Formula  Symmetry  Functional  Result
MgZn5Se4Te2  P31m  PET-OMat-S+D3(BJ) (machine-learned potential)  formation energy -0.65 eV/atom
Al2Cu3Ru  #65  r²SCAN+rVV10  density of electronic states g(E) within roughly 0.2 eV on either side of the Fermi level 0.282 states/eV per atom